1. wolframite-type WMgO4: r²SCAN magnetization M 0.00 Bohr magnetons per atom
2. Tb2Zr2O7 (space group Fd-3m): HSE06 (remark: 4f levels left out) calculated smallest direct band-gap energy Eg,dir 4.48 eV